Within DFT-r2SCAN, BaAg2Au4 (I4/mmm) is found to have an unscreened Drude plasma energy of 4.79 eV, an unscreened plasma energy (minimum over polarisation directions) of 3.83 eV, a −Re(ε)/Im(ε) at a wavelength of 633 nm of 0.42, a solar-weighted absorptance of an optically thick sample of 40 %, a luminous transmittance of a 10 nm thick film of 29 % and a width of the hyperbolic frequency range of 0.00 eV.
C4H8N6O2 (P21/c) was studied in r2SCAN+SOC, where its magnitude of the valence-band spin splitting equals 0.00 meV, its valence-band linear Rashba/Dresselhaus spin-splitting coefficient equals 0.00 eV Å, its spin-splitting energy ΔE (CB) equals 0.00 meV and its coefficient α of the linear-in-k spin splitting in the conduction band equals 0.00 eV Å.
Within r2SCAN+rVV10 shifted to the HSE06 gap, C17H10FN3O2 (P-1) is found to have an optical absorption edge at 1 μm⁻¹ (direct transitions only) of 3.11 eV, a calculated E_onset − Eg of 0.00 eV, an optical absorption edge at 10 μm⁻¹ (direct transitions only) of 3.16 eV, an optical absorption coefficient for vertical transitions at a wavelength of 589 nm of 0.00 per μm and an ideal PCE at 0.5 μm absorber thickness (direct transitions only) of 3.4 %.
SrYCuSe3 (P21/m) was studied in DFT-HSE06, where its calculated E_gap equals 1.49 eV.
La2MnRh3P4 (P-4m2) was studied in DFT-r2SCAN, where its bulk modulus B0 equals 136 GPa.
Within DFT-r2SCAN, Y3Mg3PtAl2 (P-62m) is found to have a width of the hyperbolic frequency range of 0.00 eV and an average interband contribution to Im(ε) in the 800–2500 nm range of 36.
Within DFT-r2SCAN, PrBC (P212121) is found to have a mean net atomic charge of Pr from Bader analysis of 1.58 e, a mean net atomic charge of B from Bader analysis of 0.86 e and a mean net atomic charge of C from Bader analysis of -2.44 e.
Ti4SnO10 (P-1) was studied in r2SCAN shifted to the HSE06 gap, where its RI (long-wavelength limit) equals 2.32, its high-frequency dielectric constant equals 5.38, its RI at 589 nm equals 2.41, its zero-frequency electronic birefringence Δn(0) equals 0.185, its Δn(589 nm) equals 0.199 and its reciprocal dispersive power equals 19.
Within r2SCAN+rVV10, NbOIBr2 (C2) is found to have a DOS effective mass md* of the conduction band of 7.5 m0, an electron effective density of states (Nc) at 300 K of 5.1e+20 cm^-3, a gap to the next-higher conduction band of 0.07 eV, a valence-band hole effective mass of 2.3 m0, a valence-band density-of-states effective mass of 3.0 m0 and a valence band effective density of states Nv at 300 K of 1.3e+20 cm^-3.
Within DFT-r2SCAN, HoNi2Ge2 (I4/mmm) is found to have a 450 nm reflectance of 40 %, a 550 nm reflectance of 38 %, a 633 nm reflectance of 42 % and a 650 nm reflectance of 45 %.
Within r2SCAN+rVV10, Sr2GaTeSe5 (Cmc21) is found to have a N(EF) of 0.074 per eV per atom.
Pt9AuGa2 (P4/mmm) was studied in DFT-r2SCAN, where its unscreened Drude plasma energy equals 4.58 eV, its unscreened plasma energy (minimum over polarisation directions) equals 3.54 eV, its −Re(ε)/Im(ε) at a wavelength of 633 nm equals 0.17, its solar-weighted absorptance of an optically thick sample equals 33 %, its luminous transmittance of a 10 nm thick film equals 15 % and its width of the hyperbolic frequency range equals 0.00 eV.
Within DFT-r2SCAN, Sc3Mg3Pt2Au (P-62m) is found to have a plasma frequency ωp of 3.48 eV, a Fermi velocity vF (rms) of 3.17 ×10⁵ m/s, a product of resistivity and mean free path of 15.5 ×10⁻¹⁶ Ω m², a minimum unscreened plasma frequency of 2.63 eV, a plasma frequency along the direction where it is highest of 4.74 eV and a product of resistivity and electron mean free path along the most favourable axis of 8.32 ×10⁻¹⁶ Ω m².
Within r2SCAN shifted to the HSE06 gap, Ba2HgB2S6 (C2/m) is found to have a calculated E_onset − Eg of 0.70 eV, an optical absorption edge at 10 μm⁻¹ (direct transitions only) of 2.85 eV, an optical absorption coefficient for vertical transitions at a wavelength of 589 nm of 3.0 per μm and an ideal PCE at 0.5 μm absorber thickness (direct transitions only) of 16.9 %.
Within r2SCAN+U, CsCe2Br7 (Pnma) is found to have a stiffness matrix element C11 of 12.1 GPa, a stiffness matrix element C12 of 4.2 GPa, a stiffness matrix element C13 of 7.1 GPa, a stiffness matrix element C22 of 37.5 GPa, a stiffness matrix element C23 of 15.7 GPa and a stiffness matrix element C33 of 43.4 GPa.
Zn6Ga5Al (C2/m) was studied in DFT-r2SCAN, where its real part of the dielectric function at 633 nm equals -22 and its ε″(633 nm) equals 34.